Computed values

r2SCAN+U gives SrMnS2O8 (R-3, no. 148) (absolute temperature 300 K) a median mean free path of heat carriers of 5.9 nm, a median group velocity of heat-carrying phonons of 2.5 km/s and a median phonon lifetime (heat-carrying modes) of 2.1 ps.
r2SCAN+U predicts that CaMnB2O6 (R-3, no. 148) (absolute temperature 600 K) has a median mean free path of heat carriers of 18 nm, a median group velocity of heat-carrying phonons of 4.3 km/s and a median phonon lifetime (heat-carrying modes) of 3.4 ps.